First-principles data

1. the reaction Rh(acac)(cod)* → Rh(cod)* + acac* on Rh(211), acac: acetylacetonate, cod: 1,5-cyclooctadiene: harmonic transition-state theory on rev-vdW-DF2 (remark: this method missed its lab check on barriers; the barrier may be too low, as DFT didn't follow the whole path) log10 of the forward rate constant in s⁻¹ (200 °C) 9.9, log10 of the forward rate constant in s⁻¹ (300 °C) 10.3, log10 of the forward rate constant in s⁻¹ (400 °C) 10.6, log10 of the backward rate constant in s⁻¹ (300 °C, per site at unit coverages) 2.7
2. reaction Ru(acac)2(CO)2* → Ru(acac)(CO)2* + acac* on Ru(10-11), acac: acetylacetonate: harmonic transition-state theory on r²SCAN+rVV10//rev-vdW-DF2 (remark: the same calculation in rev-vdW-DF2 missed its lab check on barriers) log10 of the forward rate constant in s⁻¹ (200 °C) 10.1, log10 of the forward rate constant in s⁻¹ (300 °C) 10.6, log10 of the forward rate constant in s⁻¹ (400 °C) 10.9, log10 of the backward rate constant in s⁻¹ (300 °C, per site at unit coverages) -0.5, log10 of the reaction probability per collision from the gas (300 °C) 0.0
3. the reaction Mo((CH3)3CN)2(N(CH3)2)2* → Mo((CH3)3CN)2(N(CH3)2)* + N(CH3)2* on Mo(321) precovered with 3.0 N(CH3)2 per nm², 1.67 nm² cell: harmonic transition-state theory on RPBE//rev-vdW-DF2 (remark: the program warned about an electronic state; an adsorbed state may be short-lived; may be too fast, as any rise to the separated fragments isn't counted; the reactant is unbound in this method, so this means little) log10 of the forward rate constant in s⁻¹ (200 °C) -59.2, log10 of the forward rate constant in s⁻¹ (300 °C) -47.9, log10 of the forward rate constant in s⁻¹ (400 °C) -39.9
4. the reaction CH3C(O)2CHC(CH2)O* + O* → CH3C(O)2CHC(CH)O* + OH* on Ir(100): harmonic transition-state theory on RPBE//rev-vdW-DF2 log10 of the forward rate constant in s⁻¹ (200 °C, per site at unit coverages) 0.5, log10 of the forward rate constant in s⁻¹ (300 °C, per site at unit coverages) 2.6, log10 of the forward rate constant in s⁻¹ (400 °C, per site at unit coverages) 4.2, log10 of the backward rate constant in s⁻¹ (300 °C, per site at unit coverages) 1.6